Calculated properties

With r2SCAN+rVV10, we obtain for tetragonal Mg4GeSe5 [I4/m] a bulk elastic modulus of 67 GPa.